DFT results

Mn2Se3 (R-3c), on the lattice of Mn2S3 | PBEsol | mean distance to the nearest neighbour 2.278 Å | mean distance from the Se site to its 4 nearest neighbours 2.302 Å